Calculated properties

tetragonal Ta-Ga compound Ta3Ga2 (P4/mbm, no. 127), +2% biaxial strain in (110), no Poisson relaxation by DFT-PBE => mean nearest-neighbor separation 2.606 Å, min. Ta–1NN distance 2.643 Å, largest Ta–ligand distance in the first coordination shell 2.795 Å
monoclinic hafnium ruthenium nickel silicide (HfRu2NiSi4) (Pm, no. 6), uniaxial [001] strain of +1%, laterally clamped by DFT (r2SCAN) => mean nearest-neighbor separation 2.365 Å, min. Ru–1NN distance 2.440 Å, largest Ru–ligand distance in the first coordination shell 3.074 Å